First-principles data

VS₂, two-dimensional crystal | GGA-PBE | near-Fermi-level density of states (DOS, window half-width ≈ 0.2 eV): 0.774 states/eV per atom
rutile VO₂ | GGA-PBE | near-Fermi-level density of states (DOS, window half-width ≈ 0.2 eV): 0.514 states/eV per atom | electron spin polarization in an energy window around EF: 96.47 % | highest spin moment of any atom: 1.051 μ_B
C15 Cu₂Mg, at a pressure of 20 GPa | GGA-PBE | near-Fermi-level density of states (DOS, window half-width ≈ 0.2 eV): 0.407 states/eV per atom
Co₆WTa [No. 187], +1.5% biaxial strain parallel to (0001) | rSCAN | near-Fermi-level density of states (DOS, window half-width ≈ 0.2 eV): 0.882 states/eV per atom
hexagonal Co2Ge [P63/mmc] | SCAN | near-Fermi-level density of states (DOS, window half-width ≈ 0.2 eV): 0.846 states/eV per atom
WTa [No. 67], -1% biaxial strain parallel to (100) | r²SCAN | near-Fermi-level density of states (DOS, window half-width ≈ 0.2 eV): 0.664 states/eV per atom | ⟨vF⟩: 6.136 10⁵ m/s | total energy per atom referenced to zero strain: 4.038 meV per atom | average of the two in-plane principal stresses (tension taken as positive): -4.142 GPa
Fe₅Mn [No. 164], -1.5% biaxial strain parallel to (0001) | GGA-PBEsol | near-Fermi-level density of states (DOS, window half-width ≈ 0.2 eV): 1.076 states/eV per atom | electron spin polarization in an energy window around EF: 45.37 % | highest spin moment of any atom: 2.074 μ_B | average of the two in-plane principal stresses (tension taken as positive): -7.652 GPa
Co₅Ru [No. 10], uniaxial [010] strain of +1% | LDA | near-Fermi-level density of states (DOS, window half-width ≈ 0.2 eV): 1.591 states/eV per atom | electron spin polarization in an energy window around EF: -28.94 % | highest spin moment of any atom: 1.611 μ_B
NbTaAsP [No. 44], uniaxial [100] strain of -1% | PW91 | near-Fermi-level density of states (DOS, window half-width ≈ 0.2 eV): 0.152 states/eV per atom | ⟨vF⟩: 3.368 10⁵ m/s
FeCoSi4 [R-3m], -1.2% biaxial strain in the (0001) plane | LDA | near-Fermi-level density of states (DOS, window half-width ≈ 0.2 eV): 0.588 states/eV per atom
Mo₃W₂Nb [No. 35], +3% biaxial strain parallel to (010) | revPBE | near-Fermi-level density of states (DOS, window half-width ≈ 0.2 eV): 0.535 states/eV per atom
Ti₂WZrC₄ [No. 166] | revPBE | near-Fermi-level density of states (DOS, window half-width ≈ 0.2 eV): 0.272 states/eV per atom